According to PBEsol, tetragonal HfO₂ (P42/nmc) whose cation sites are 12.5% Y and 6.25% Ge and whose O sites are 3.12% vacant for charge compensation (fully relaxed, single Hf₂₆Y₄Ge₂O₆₂ SQS) (remark: not checked against measurements; the tetragonal cell is distorted, and is tetragonal only on average) has a mean optical permittivity of 4.98.
At the PBEsol level, Gd-substituted polar orthorhombic Hf₀.₇₅Zr₀.₂₅O₂ with Gd on 12.5% of cation sites and 3.12% of the O sites vacant to compensate it (fully relaxed, single Hf₂₁Zr₇Gd₄O₆₂ SQS) (remark: not checked against measurements) shows a mean optical permittivity of 5.09.
According to LDA, Hf₀.₂₅Zr₀.₇₅O₂ in the tetragonal P42/nmc structure with Y replacing 6.25% of the cations, charge-balanced by vacancies on 1.56% of the O sites (fully relaxed, single Zr₂₃Hf₇Y₂O₆₃ SQS) (remark: not checked against measurements) has a mean optical permittivity of 5.43.
At the r2SCAN+rVV10 level, polar orthorhombic (Pca21) HfO2 with Al on 12.5% of the cation sites and Mo on 6.25% of the cation sites (stress-free, one quasi-random Hf26Al4Mo2O64 cell) (remark: not checked against measurements) shows a mean optical permittivity of 4.79.
According to HSE06, P42/nmc Ce:ZrO₂ (12.5% Ce on the cation sublattice, dopants filling adjacent (100) cation planes in sequence, indexed in the polar-phase cell) (relaxed lattice, Zr₂₈Ce₄O₆₄ simulation cell) (remark: not checked against measurements) has a mean optical permittivity of 4.86.
According to r2SCAN, (Ca, Mo) co-doped monoclinic ZrO₂ (P21/c) with 6.25% Ca and 6.25% Mo on the cation sites (fully relaxed, single Zr₂₈Ca₂Mo₂O₆₄ SQS) (remark: not checked against measurements) has a mean optical permittivity of 5.01.
According to PBEsol, lanthanum- and scandium-doped Pca2_1 ZrO₂ with the two dopants on 6.25% and 6.25% of the cation sites respectively and 3.12% of the O sites vacant for charge compensation (fully relaxed, single Zr₂₈La₂Sc₂O₆₂ SQS) (remark: not checked against measurements; a more distorted form of the stress-free polar phase is lower) has a mean optical permittivity of 5.39.
At the r2SCAN level, P42/nmc tetragonal HfO₂ containing 3.12% lanthanum and 3.12% vanadium on the metal sites (fully relaxed, single Hf₃₀LaVO₆₄ SQS) (remark: not checked against measurements; the tetragonal cell is distorted, and is tetragonal only on average) shows a mean optical permittivity of 4.75.
At the PBEsol level, strontium-doped tetragonal ZrO₂ (P42/nmc), 3.12% of cation sites, with O vacancies on 1.56% (compensating) plus 1.56% (uncompensated) of O sites (fully relaxed, single Zr₃₁SrO₆₂ SQS) (remark: not checked against measurements) shows a mean optical permittivity of 5.72.
According to HSE06, monoclinic (P21/c) ZrO2 with Al on 6.25% of the cation sites and Cl on 3.12% of the anion sites (stress-free, one quasi-random Zr30Al2O62Cl2 cell) (remark: not checked against measurements) has a mean optical permittivity of 4.46.
At the PBEsol level, polar orthorhombic (Pca21) ZrO₂ with Sr on 3.12% of the cation sites and Nb on 6.25% of the cation sites (fully relaxed, single Zr₂₉Nb₂SrO₆₄ SQS) (remark: not checked against measurements) shows a mean optical permittivity of 5.59.
According to r2SCAN+rVV10, monoclinic (P21/c) Hf0.75Zr0.25O2 with Ca on 3.12% of the cation sites and compensating vacancies on 1.56% of the O sites (stress-free, one quasi-random Hf23Zr8CaO63 cell) (remark: not checked against measurements) has a mean optical permittivity of 4.60.
At the LDA level, lanthanum- and titanium-doped Pca2_1 Hf₀.₅Zr₀.₅O₂ with the two dopants on 12.5% and 6.25% of the cation sites respectively and 3.12% of the O sites vacant for charge compensation (fully relaxed, single Hf₁₃Zr₁₃La₄Ti₂O₆₂ SQS) (remark: not checked against measurements; the polar phase is strongly distorted) shows a mean optical permittivity of 5.32.
According to LDA, Hf₀.₅Zr₀.₅O₂ in the polar orthorhombic Pca2_1 structure with Se substituted on 1.56% of the anion sites (fully relaxed, single Hf₁₆Zr₁₆O₆₃Se SQS) (remark: not checked against measurements) has a mean optical permittivity of 5.49.
At the LDA level, P42/nmc tetragonal HfO₂ containing 12.5% aluminum and 6.25% tungsten on the metal sites (fully relaxed, single Hf₂₆Al₄W₂O₆₄ SQS) (remark: not checked against measurements; the tetragonal cell is distorted, and is tetragonal only on average) shows a mean optical permittivity of 5.10.
According to r2SCAN+rVV10, P42/nmc tetragonal Hf₀.₅Zr₀.₅O₂ containing 3.12% strontium and 6.25% tantalum on the metal sites (fully relaxed, single Zr₁₅Hf₁₄Ta₂SrO₆₄ SQS) (remark: not checked against measurements; the tetragonal cell is distorted, and is tetragonal only on average) has a mean optical permittivity of 4.95.
According to HSE06, P42/nmc tetragonal Hf₀.₅Zr₀.₅O₂ containing 6.25% germanium and 6.25% cerium on the metal sites (fully relaxed, single Hf₁₄Zr₁₄Ge₂Ce₂O₆₄ SQS) (remark: not checked against measurements) has a mean optical permittivity of 4.65.
According to PBEsol, polar orthorhombic (Pca21) HfO2 with Al on 3.12% of the cation sites and P on 3.12% of the cation sites (stress-free, one quasi-random Hf30AlPO64 cell) (remark: not checked against measurements; a more distorted form of the stress-free polar phase is lower) has a mean optical permittivity of 5.02.
According to r2SCAN+rVV10, Tb-substituted polar orthorhombic Hf₀.₅Zr₀.₅O₂ with Tb on 6.25% of cation sites and 1.56% of the O sites vacant to compensate it (fully relaxed, single Hf₁₅Zr₁₅Tb₂O₆₃ SQS) (remark: not checked against measurements) has a mean optical permittivity of 4.83.
According to HSE06, tetragonal (P42/nmc) HfO2 with La on 6.25% of the cation sites and H on 3.12% of the anion sites (stress-free, one quasi-random Hf30La2O62H2 cell) (remark: not checked against measurements; the tetragonal cell is distorted, and is tetragonal only on average) has a mean optical permittivity of 4.46.
According to PBEsol, Hf₀.₇₅Zr₀.₂₅O₂ in the tetragonal P42/nmc structure with Ba replacing 6.25% of the cations, charge-balanced by vacancies on 3.12% of the O sites (fully relaxed, single Hf₂₃Zr₇Ba₂O₆₂ SQS) (remark: not checked against measurements; the tetragonal cell is distorted, and is tetragonal only on average) has a mean optical permittivity of 5.15.
According to PBEsol, monoclinic (P21/c) HfO2 with Y on 3.12% of the cation sites and P on 3.12% of the cation sites (stress-free, one quasi-random Hf30YPO64 cell) (remark: not checked against measurements) has a mean optical permittivity of 4.82.
According to HSE06, polar orthorhombic (Pca21) HfO₂ with Ba on 6.25% of the cation sites and Ta on 12.5% of the cation sites (fully relaxed, single Hf₂₆Ta₄Ba₂O₆₄ SQS) (remark: not checked against measurements) has a mean optical permittivity of 4.51.
At the PBEsol level, tetragonal P42/nmc Hf₀.₅Zr₀.₅O₂ with N occupying 3.12% of anion sites and compensating V_O on 1.56% of O sites (+2% biaxial strain relative to the polar phase's (111) plane, lowest-energy orientation for this phase, one Hf₁₆Zr₁₆O₆₁N₂ SQS cell) (remark: not checked against measurements; the tetragonal cell is distorted, and is tetragonal only on average) shows a mean optical permittivity of 5.41.